We ran DFT-LDA on a (001)-oriented surface of moly disilicide (MoSi2) (Pnma) (slab thickness = 16.7 Å) and found that its electronic density of states near the Fermi level (within about 0.2 eV) is 0.194 states/eV per atom.

We ran r2SCAN meta-GGA on a (001) thin film of La5P4As (approximately 11 Å thick, {110} in cubic notation, with scandium replacing the outermost lanthanum) and found that its electronic density of states near the Fermi level (within about 0.2 eV) is 0.464 states/eV per atom.

When the NbVMn2 (110) surface (P4/mmm) (slab thickness = 4.1 Å) is calculated with DFT (PBEsol) (remark: doubtful), the electronic density of states near the Fermi level (within about 0.2 eV) is 1.165 states/eV per atom, the spin polarization near EF is -27.47 % and the maximum atom-resolved spin moment is 1.292 μ_B.

We ran r2SCAN+SOC on the CaZrP (100) surface (P4/nmm) (slab thickness = 10.3 Å) and found that its electronic density of states near the Fermi level (within about 0.2 eV) is 0.563 states/eV per atom.

We ran r2SCAN meta-GGA on the SrMg2PtGe (100) surface (I4mm) (slab thickness = 4.4 Å) (remark: doubtful) and found that its electronic density of states near the Fermi level (within about 0.2 eV) is 0.438 states/eV per atom.

When Sc5BiTe4 (Immm) is calculated with r2SCAN meta-GGA, the electronic density of states near the Fermi level (within about 0.2 eV) is 0.677 states/eV per atom.

We ran r2SCAN meta-GGA on the (11-20) surface of HfTiN2 (R-3m) (6.2 Å film) and found that its electronic density of states near the Fermi level (within about 0.2 eV) is 0.538 states/eV per atom.

We ran r2SCAN+SOC on IrRhZnGa (F-43m) and found that its electronic density of states near the Fermi level (within about 0.2 eV) is 0.244 states/eV per atom and its mean Fermi speed is 8.904 10⁵ m/s.

When Rh5Sn (Cmmm) is calculated with DFT-LDA, the electronic density of states near the Fermi level (within about 0.2 eV) is 1.235 states/eV per atom.

We ran r2SCAN meta-GGA on a (101) thin film of Sc2ZrGa2 (ca. 12 Å thick, in the ordered crystal's own setting, outermost Ga sites occupied by Al) and found that its electronic density of states near the Fermi level (within about 0.2 eV) is 1.011 states/eV per atom.

We ran HSE06 hybrid DFT on the Nb6WPd (100) surface (I4/mmm) (slab thickness = 11.4 Å) and found that its electronic density of states near the Fermi level (within about 0.2 eV) is 0.792 states/eV per atom.

When the AuAg3In8 (111) surface (Pm-3m) (slab thickness = 11.4 Å) is calculated with optB88-vdW (remark: doubtful), the electronic density of states near the Fermi level (within about 0.2 eV) is 0.311 states/eV per atom.

When the (11-20) surface of SrCaAu2Sn2 (P-3m1) (4.8 Å film) is calculated with r2SCAN meta-GGA, the electronic density of states near the Fermi level (within about 0.2 eV) is 0.404 states/eV per atom.

We ran r2SCAN+rVV10 on the SrPd2Ge2 (100) surface (I4/mmm) (slab thickness = 4.4 Å) and found that its electronic density of states near the Fermi level (within about 0.2 eV) is 0.666 states/eV per atom.

We ran DFT-LDA on the LiLaGe2 (001) surface (Pnma) (slab thickness = 21.5 Å) and found that its electronic density of states near the Fermi level (within about 0.2 eV) is 0.302 states/eV per atom.

When Ga3AlP2Sb2 (R3m) is calculated with DFT-LDA, the electronic density of states near the Fermi level (within about 0.2 eV) is 0.042 states/eV per atom.